r²SCAN+rVV10 predicts that amine-functionalized monoclinic HfO$_2$(001) with 3.8 NH$_2$/nm² and 3.8 OH/nm², both in bridging sites, after HCl adsorption at 3.8 molecules/nm² (surface unit cell of 1.05 nm²) (remark: a rebuilt layer, which a real surface needn't reach; the starting surface has a lower form) has a mean Bader charge before the modification (surface Hf bonded to 1 Cl of the added atoms) of 2.68 e, a mean Bader charge after the modification (surface Hf bonded to 1 Cl of the added atoms) of 2.68 e, a mean length of the intact back bonds to N, O before the modification (surface Hf bonded to 1 Cl of the added atoms) of 2.130 Å and a mean length of the intact back bonds to N, O after the modification (surface Hf bonded to 1 Cl of the added atoms) of 2.131 Å.

r²SCAN on r²SCAN+rVV10 geometries gives an S atom (in SH; bonded to H, and to 3 Mo of the surface) of reacted H2S (split into SH (on Mo) and H (on Mo)) on Mo(110) slab with a p(2×1) array of O adatoms in threefold-coordinated hollows (½ monolayer) (at a coverage of 0.89/nm²) (remark: other products may be lower) a Bader charge of S (ground state) of -0.47 e, a Bader charge of S (with the core hole, counting its charge) of -0.38 e and an adsorbate's gain of Bader electrons with the core hole (which overstates the charge transfer) of 0.69.

DFT-r2SCAN gives an O atom (bonded to 2 In and 1 Zn; 3.39 Å from the defect) at an O vacancy holding one H (charge +1; as H on metal; the missing O was bonded to 1 Ga and 3 Zn; nearest metals Ga at 1.9 Å, Zn at 2.1 Å, Zn at 2.7 Å, Zn at 3.3 Å and Zn at 3.4 Å) in amorphous InGaZnO4 of low density (5.53 g/cm³) (remark: such values missed their lab check; a learned potential made the glass) a quadrupole coupling C_Q of ¹⁷O of 4.47 MHz and a field-gradient asymmetry η of 0.50.

HSE06 ΔSCF on r²SCAN+rVV10 geometries predicts that an N atom (in a molecule with no bond to the surface; bonded to H, C and Si; accepting an H bond from O) of intact adsorbed SiH2(NHtBu)2 on amorphous SiO$_2$ with 4.1 OH groups/nm² (at a coverage of 0.69/nm²) (remark: not checked against measurements; one small patch, and a learned potential made the glass; the surface is metastable, as it has a lower form) has a core-level N 1s binding-energy shift (relative to N bonded to H, C and Si in gaseous SiH2(NHtBu)2) of 0.43 eV.

PBE0-D3(BJ)//ωB97X-D3(BJ) predicts that gaseous Ni(C2H4)(CO)3 (name: tricarbonyl(ethylene)nickel) (remark: not checked against measurements; the double hybrid and the other functionals disagree) has a vertical ionization energy of 7.82 eV and an adiabatic ionization energy of 7.44 eV.

DFT-r2SCAN predicts that an O atom (bonded to 4 Zn; 3.48 Å from the defect) at an O vacancy (charge +2; the missing O was bonded to 4 Zn; nearest metals Zn at 2.3 Å, Zn at 2.7 Å, Zn at 2.8 Å, Zn at 3.4 Å and Zn at 3.7 Å) in Ga-Zn-O in the amorphous phase (Ga:Zn at. ratio 1:5) (remark: not checked against measurements; a learned potential made the glass; without the cell's charged background, about 0.2 eV higher per unit of positive charge; with the core hole its sign may differ) has an initial-state O 1s binding-energy shift (relative to its element's mean in the defect-free film) of 0.03 eV and an initial-state O 1s binding-energy shift (relative to the same atom without the defect) of 0.03 eV.

PBEsol ΔSCF on r²SCAN+rVV10 geometries gives an N atom (bonded to 2 C and Si) of intact adsorbed trimethyl(pyrrolidino)silane on Ru(0001), with a quarter layer of O in hcp hollows (2×2) (coverage 0.99 per nm²) (remark: not checked against measurements) a core-level N 1s binding-energy shift (relative to N bonded to 2 C and Si in gaseous SiMe3(NC4H8), after adding the adsorbate-free surface's work function) of -0.04 eV.

transition-state theory on optB88-vdW//r²SCAN+rVV10 gives the reaction HfCp(NMe2)3 → Hf(C5H5)(NMe2)2* + NMe2* (HfCp(NMe2)3 = (cyclopentadienyl)tris(dimethylamido)hafnium) at a full inhibitor layer of pyrrole (bound by pyrrole → C4H4N* + ½ H2; 4.0 per nm²), less one molecule per cell, on bare Cu(111) (1.48 nm² cell, gas at 10 Pa) (remark: not checked against measurements; a surface atom is drawn up, over an unknown barrier; from a constrained structure, not a true saddle; the inhibitors move aside, over an unknown barrier; with estimated vibrations) a log10 of the rate constant of the reaction from the adsorbed state in s⁻¹ (250 °C) of -3.6.

DFT-r2SCAN gives a pair of Mn atoms, each substituting for Al, in cubic Al in Fm-3m (108-site supercell, pair separation 4.87 Å, ideal site separation 4.88 Å, 2 common host neighbors, antiparallel spins) (remark: this method missed its lab check on indium's pairs in Cu and Ag; may not be converged with the k-mesh) a binding energy (positive if they attract) of 0.051 eV.

transition-state theory on rev-vdW-DF2//r²SCAN+rVV10 gives the reaction C3H7Cl2Si* + H2O → C3H8Cl2OSi + H* at a full inhibitor layer of trichloro(propyl)silane (bound by Si(nPr)Cl3 + H* → SiC3H7Cl2* + HCl; 2.6 per nm²) on amorphous Si$_3$N$_4$ surface with 4.3 NH$_2$ nm⁻² and 4.3 NH nm⁻² (1.16 nm² supercell, gas pressure 10 Pa) (remark: r2SCAN+rVV10 missed its lab check on layers' densities and losses; a higher saddle may lie on the way; its edge-sharing tetrahedra may be unusually reactive; one patch of a glass that a learned potential made; the slab has a lower form) a Arrhenius activation energy of the reaction from the adsorbed state (250 °C) of 1.00 eV, a log10 of the rate constant of the reaction from the adsorbed state in s⁻¹ (250 °C) of 1.5, a log10 of the reverse rate constant in s⁻¹ (250 °C) of -1.1 and a log10 of the reaction probability per collision (250 °C) of -11.6.

HSE06 on r²SCAN geometries gives an O atom (bonded to 2 In and 2 Zn; 3.39 Å from the defect) at an O vacancy (charge 0; the missing O was bonded to 1 In, 2 Ga and 1 Zn; nearest metals Ga at 1.5 Å, In at 1.9 Å, Zn at 2.0 Å, Ga at 2.4 Å and In at 3.2 Å) in amorphous oxide with a metal composition of In:Ga:Zn = 2:1:3 (remark: such values missed their lab check; a learned potential made the glass) a quadrupole coupling C_Q of ¹⁷O of -1.93 MHz.

DFT-PBEsol predicts that Sn2 supported on H-capped Si(111), with a single H atom per top-layer Si atom (lowest-energy geometry found, no chemical reaction with the support) (remark: the same calculation in r2SCAN+rVV10 missed its lab check; rests on an intact structure that is metastable against reacting with the surface) has a binding energy per atom against isolated adatoms (positive if bound) of 0.91 eV and an energy to detach one atom as an isolated adatom of 1.82 eV.

optB88-vdW//rev-vdW-DF2 predicts that the surface reaction Al(CH3)2* + RuCl2(CO)3* ⟶ Al(CH3)2Cl* + RuCl(CO)3* on the Al-terminated RuAl(100) slab (remark: the same calculation in rev-vdW-DF2 missed its lab check; close to its periodic image, so may depend on the cell's size; no saddle, as the path falls straight to the products; the top lies below the separated reactants or products) has an energy of the proposed path's top above the separately adsorbed reactants of -0.11 eV.

transition-state theory on rev-vdW-DF2 on r²SCAN+rVV10 geometries gives one Ar atom in FSG (SiOF) with 7 at.% F (modeled as Si$_{36}$F$_8$O$_{68}$) (remark: not checked against measurements; the glass is a bond-switching model; uncertain by an order of magnitude or more; a real film may be far more permeable) a log10 of the permeability in mol/(m s Pa) (dilute gas, 200 °C, median over 5 cells) of -22.1, a log10 of the permeability in mol/(m s Pa) (dilute gas, 400 °C, median over 5 cells) of -19.6 and a log10 of the permeability in mol/(m s Pa) (dilute gas, 900 °C, median over 5 cells) of -17.2.

PBEsol ΔSCF on HSE06 geometries gives a Zn atom (bonded to 5 O at 1.98 to 2.25 Å; 6.8 Å into the amorphous InGaZnO4 from the interface) in a stack of a-HfO$_2$ on a-InGaZnO$_4$ (remark: atoms' shifts narrowly missed their lab check; one small model of the interface) a core-level Zn 2p binding-energy shift (relative to the mean line inside the amorphous InGaZnO4) of -0.01 eV, an initial-state part of the Zn 2p shift (relative to the mean line inside the amorphous InGaZnO4) of -0.11 eV and a final-state (screening) part of the Zn 2p shift (relative to the mean line inside the amorphous InGaZnO4) of 0.10 eV.

r²SCAN+rVV10 on rev-vdW-DF2 geometries gives an ordered monolayer of the thiol C10H5F17S (R-SH → RS* + ½ H2, R = 1H,1H,2H,2H-perfluorodecyl) on bare W(110) substrate (remark: this kind of calculation missed its lab check) a packing density with the lowest energy per molecule (out of 2.36, 2.83 and 3.54) of 2.36 molecules/nm².